niobium iron sulfide Nb4FeS8 in F-43m by PET-OMat-S (machine-learned potential) → longitudinal acoustic velocity (polycrystalline average) 4.740 km/s, polycrystalline shear wave velocity 1.865 km/s, Debye temperature derived from elastic moduli 233.4 K
B2 IrAl by CHGNet 0.3.0 (machine-learned potential) → longitudinal acoustic velocity (polycrystalline average) 4.776 km/s, polycrystalline shear wave velocity 2.106 km/s, Debye temperature derived from elastic moduli 295.6 K
Mg in Fm-3m by PET-OMat-S (machine-learned potential) → longitudinal acoustic velocity (polycrystalline average) 4.972 km/s, polycrystalline shear wave velocity 2.617 km/s, Debye temperature derived from elastic moduli 307.0 K; vs experiment: Mg (P63/mmc): longitudinal speed of sound 5770 m/s (mean value), transverse speed of sound 3132 m/s (polycrystal, 298 K, as-extruded, textured, shear polarised along extrusion direction, ultrasonic pulse), Debye temperature 403 K (calorimetric, low-temperature limit)
cubic CsMnF3 in Pm-3m by MACE-MPA-0 (machine-learned potential) (remark: not the ground state) → longitudinal acoustic velocity (polycrystalline average) 4.475 km/s, polycrystalline shear wave velocity 2.550 km/s, Debye temperature derived from elastic moduli 327.3 K